Calculations on Nb$_{0.8}$Ta$_{0.2}$O$_{2.5}$ on top of 4H-SiC with r²SCAN with hybrid band edges (remark: a learned potential made the glass) yield a valence band offset (barrier for holes) of 2.146 eV.
With r²SCAN+rVV10, we obtain for a Ra(110)/tetragonal GeO$_2$(100) stack (remark: this method failed a lab check: work of separation) a work of separation of 2.24 J/m².
Calculations on the Pd(001)/Al$_2$SiO$_5$(101) interface with r²SCAN+rVV10 with HSE06 band edges yield a Φ$_{Bn}$ of 3.55 eV.
With r²SCAN+rVV10 with HSE06 band edges, we obtain for Ba$_2$ZnN$_2$(001) covered by Pt$_2$Si(100) (remark: this method failed a lab check: a barrier's change between two metals on one substrate) a Φ$_{Bn}$ of 0.97 eV and a Φ$_{Bp}$ of 0.21 eV.
With r²SCAN+rVV10, we obtain for a PdTe$_2$(0001)/Bi$_4$Ge$_3$O$_{12}$(110) stack a minimum interfacial distance of 2.21 Å and an interface dipole Δ of 0.41 eV.
With r²SCAN+rVV10 with HSE06 band edges, we obtain for Ni(111) on MgWO4(010) (wolframite structure) a Φ$_{Bn}$ of 0.78 eV.
With r2SCAN meta-GGA, we obtain for Pt$_5$Ga$_3$/4H-SiC(0001) an interfacial energy of 0.86 J/m².
Calculations on AlInP$_2$(001) [zincblende (100)] covered by TiSi$_2$(010) (Cmcm) with r²SCAN+rVV10 with HSE06 band edges (remark: this method failed a lab check: a barrier's change between two metals on one substrate) yield a Φ$_{Bn}$ of 1.00 eV and a Φ$_{Bp}$ of 1.19 eV.
Calculations on PdTe/GaN(0001) with r²SCAN with HSE06 band edges (remark: this method failed its lab check) yield a Φ$_{Bn}$ of 0.61 eV and a Φ$_{Bp}$ of 2.54 eV.
With r²SCAN with HSE06 band edges, we obtain for a largely disordered MgV gate electrode on HfO$_2$ (remark: a learned potential made the glass; doubtful) a Φ$_{Bp}$ of 4.536 eV.
Calculations on Rh(111) on BN(110) (zinc blende structure) with r²SCAN+rVV10 (remark: this method failed its lab check) yield a work of separation of 2.00 J/m², a W$_{ad}$ (capped at 2γ_metal) of 2.00 J/m² and a Young–Dupré contact angle of 105 °.
With r²SCAN+rVV10 with HSE06 band edges, we obtain for Ag$_2$O$_3$(010)/InGaAs$_2$(100) [zincblende (110)] a VBM of the film relative to the substrate of -1.18 eV and a CBM of the film relative to the substrate of -0.03 eV.
Calculations on ZnTe(110)/ZnSnSb$_2$(110) with HSE06 hybrid DFT (remark: not checked against measurements) yield a VBM of the film relative to the substrate of -0.80 eV and a CBM of the film relative to the substrate of 0.88 eV.
Calculations on P4/mmm CoPt(001) on Fd-3m MgSc2S4(100) with r²SCAN+rVV10 yield a minimum interfacial distance of 2.27 Å and an interface dipole Δ of -1.32 eV.
Calculations on a TiC(100)/TiSi$_2$(111) (Fddd) stack with r²SCAN+rVV10 yield a work of separation of 1.87 J/m², a minimum interfacial distance of 1.84 Å and an interfacial contact potential of 0.02 eV.
With r²SCAN+rVV10, we obtain for an YAlO$_3$(001)/IrO$_2$(100) stack (remark: an idealized interface; this method failed its lab check) an inverse interfacial capacitance density at fixed ionic positions of 1.4 m²/F and an excess equivalent oxide thickness Δt$_{eq}$ at fixed ionic positions of 0.5 Å.
With r²SCAN+rVV10, we obtain for a Ni(100)/Si$_3$Ge(110) [diamond structure (100)] stack a minimum interfacial distance of 2.25 Å and an interface dipole Δ of 0.16 eV.
With r²SCAN+rVV10 with HSE06 band edges, we obtain for Ca$_3$SnO(110) covered by Nb$_3$B$_2$(100) (remark: this method failed a lab check: a barrier's change between two metals on one substrate) a Φ$_{Bn}$ of 0.46 eV and a Φ$_{Bp}$ of -0.22 eV.
With r2SCAN meta-GGA, we obtain for Hf$_5$Sn$_3$/Si(110) an interfacial energy of 0.31 J/m².
With r2SCAN meta-GGA, we obtain for Au/F-terminated diamond(111) an interfacial energy of -4.80 J/m².
Calculations on IrGe on β-Ga2O3(100) with r²SCAN with HSE06 band edges (remark: this method failed its lab check) yield a Φ$_{Bn}$ of 0.40 eV and a Φ$_{Bp}$ of 3.78 eV.
Calculations on a Sc$_2$O$_3$(110)/GaF$_3$(10-14) stack with r²SCAN+rVV10 yield a work of separation of 2.10 J/m², a minimum interfacial distance of 1.87 Å and an interface dipole Δ of -4.27 eV.
Calculations on RhBi on Si(110) with r2SCAN meta-GGA yield an interfacial energy of -1.04 J/m².
Calculations on SrBiO$_3$(011)/BiNbO$_4$(010) with r²SCAN+rVV10 with HSE06 band edges yield a VBM of the film relative to the substrate of 1.49 eV and a CBM of the film relative to the substrate of -1.56 eV.